Computed values

rev-vdW-DF2//r2SCAN+rVV10 run on a-SiO₂ with an OH site density of 4.1 sites/nm², (2,4-dimethylpentadienyl)(ethylcyclopentadienyl)ruthenium adsorbed on a full inhibitor layer of trimethoxy(propyl)silane (bound by Si(nPr)(OMe)3 + H* → SiC5H13O2* + CH4O; 2.8 per nm²), less one molecule per cell,, 1.45 nm² periodic slab model (remark: not checked against measurements; one patch of a glass that a learned potential made; the slab has a lower form) finished: molecular adsorption energy, E(surface + molecule) − E(surface) − E(molecule) = -0.82 eV